Simulation summary

MS-B86bl predicts that N substituting for C (site 2 of 2) in TiMoC in R3m (1 in 8) has a substitution energy of -0.93 eV.
PET-OMat-S (machine-learned potential) gives Zr on the Hf site (Zr_{Hf}) in GeHf₄Si in No. 124 (1/16 substitution) a substitution energy of -0.09 eV.
GGA-PBEsol predicts that Nb substituting for Al in A15 Mo3Al in Pm-3n (1 in 8) has a substitution energy of 1.59 eV.
HSE predicts that Nb on the Zr site (Nb_{Zr}) in half-Heusler GePdZr (1/8 substitution) (remark: doubtful: it includes the strain energy of another functional's geometry) has a substitution energy of 2.14 eV.
PET-OMAD-S (machine-learned potential) predicts that S on the Se site (S_{Se}) (site 1 of 4) in GeSc₂Se₄ in No. 160 (1/16 substitution) (remark: doubtful: it includes the strain energy of another functional's geometry) has a substitution energy of -0.02 eV.
PET-OMAD-S (machine-learned potential) gives I on the Te site (I_{Te}) in Bi₄Pt₃Te₂ in No. 157 (1/6 substitution) a substitution energy of 0.19 eV.
r²SCAN+rVV10 predicts that Mo substituting for Hg in cinnabar (HgS) in P3221 (1 in 12) (remark: doubtful) has a substitution energy of 0.89 eV.
r²SCAN gives Br substituting for I (3-fold site) in RbBeI3 in C2/m (1 in 18) a substitution energy of -0.69 eV.
r²SCAN+D3(BJ)-ATM predicts that Ta substituting for Os in Rb2OsF2Br4 in C2/m (1 in 4) (remark: doubtful: it includes the strain energy of another functional's geometry) has a substitution energy of -5.08 eV.
r²SCAN predicts that Sr on the Ba site (Sr_{Ba}) (18-fold site) in Ba₃Ge₁₆Ir₄ in No. 69 (1/6 substitution) has a substitution energy of 0.30 eV.
HSE gives Ga on the Sn site (Ga_{Sn}) (site 1 of 2) in CaRu₄Sn₆ in No. 121 (1/18 substitution) a substitution energy of 0.59 eV.
r²SCAN+rVV10 predicts that Ni on the Ag site (Ni_{Ag}) in AgCu₂Pt in No. 123 (1/8 substitution) has a substitution energy of 0.49 eV.
r²SCAN predicts that Ge substituting for In (site 1 of 5) in In5GaPSb5 in Cm (1 in 15) (remark: doubtful) has a substitution energy of 1.06 eV.
vdW-DF-C09 predicts that Fe on the Co site (Fe_{Co}) (next to 2 Co, 4 Cr and 6 Hf) in CoCrHf in No. 38 (1/12 substitution) (remark: doubtful: it includes the strain energy of another functional's geometry) has a substitution energy of 0.10 eV.
optB86b-vdW gives O substituting for N (site 4 of 6) in Hf3Ta2NbN6 in P3m1 (1 in 24) (remark: doubtful: it includes the strain energy of another functional's geometry) a substitution energy of -0.97 eV.
SevenNet-l3i5 (machine-learned potential) gives Ca on the Ba site (Ca_{Ba}) (site 3 of 3) in Ba₄O₉Ta₂ in No. 176 (1/8 substitution) a substitution energy of -0.29 eV.
WC predicts that In on the Al site (In_{Al}) in Al₂Sn₄Sr₃ in No. 12 (1/6 substitution) (remark: doubtful: it includes the strain energy of another functional's geometry) has a substitution energy of 0.02 eV.
OFR2 predicts that Pb substituting for Bi in Pt2BiSe3 in R-3m (1 in 4) (remark: doubtful: it includes the strain energy of another functional's geometry) has a substitution energy of -0.39 eV.
r²SCAN+rVV10 predicts that Ga on the Ge site (Ga_{Ge}) (3-fold site) in Co₂Ge₄Hf₃ in No. 12 (1/16 substitution) (remark: doubtful: it includes the strain energy of another functional's geometry) has a substitution energy of -0.55 eV.
r²SCAN predicts that Ni on the Nb site (Ni_{Nb}) in L10 IrNb (1/16 substitution) (remark: doubtful) has a substitution energy of 0.44 eV.
vdW-DF3-opt2 gives a substitutional Ta atom (Ta_{W}) (12-fold site) in tungsten in No. 223 (1/32 substitution) a substitution energy of 0.10 eV.
r²SCAN predicts that Pt on the Ir site (Pt_{Ir}) in CoGe₄Ir in No. 123 (1/4 substitution) has a substitution energy of -0.40 eV.
r²SCAN predicts that Sb on the Zn site (Sb_{Zn}) (site 4 of 4) in HgTe₃Zn₂ in No. 6 (1/8 substitution) (remark: doubtful) has a substitution energy of 2.70 eV.
GGA-PBEsol gives Br substituting for Cl in MgInCl3 in Pm-3m (1 in 24) (remark: doubtful: the cell's symmetry or starting geometry may have kept it from a lower structure) a substitution energy of 0.47 eV.
r²SCAN predicts that Ge on the N site (Ge_{N}) in As₂Ga₄NSb in No. 121 (1/4 substitution) has a substitution energy of 1.16 eV.
r²SCAN+D3(BJ)-ATM+SOC gives Sc on the In site (Sc_{In}) in GeIn₂O₇Si in No. 8 (1/6 substitution) a substitution energy of -5.12 eV.
GGA-PBEsol gives Cd on the Mg site (Cd_{Mg}) in In₂Mg in No. 139 (1/9 substitution) a substitution energy of 0.22 eV.
GGA-PBEsol gives Ni substituting for Cu (7-fold site) in SrCuBi in R3m (1 in 8) a substitution energy of 0.18 eV.
GGA-PBEsol gives O on the C site (O_{C}) in CSi₃ in No. 187 (1/8 substitution) a substitution energy of -1.92 eV.
r²SCAN gives Au on the Al site (Au_{Al}) (site 4 of 4) in Al₈Mo₃ in No. 12 (1/24 substitution) a substitution energy of 1.68 eV.
MACE-MPA-0 (machine-learned potential) predicts that Br substituting for Te (site 3 of 3) in Au2GaTe3 in Cc (1 in 18) has a substitution energy of -0.65 eV.
SG4 predicts that W on the Nb site (W_{Nb}) (site 2 of 2) in C₇Nb₂Si₃Ti₂ in No. 8 (1/6 substitution) (remark: doubtful: it includes the strain energy of another functional's geometry) has a substitution energy of 0.82 eV.